DFT results

Within HSE06, Hg3SeTe2 [No. 119] ([100] axis strained by -2.25%, remaining dimensions unchanged) is found to have a calculated band-gap energy of 0.0 eV.
Within HSE06, MoHfTiC3 [No. 44] is found to have a calculated band-gap energy of 0.0 eV.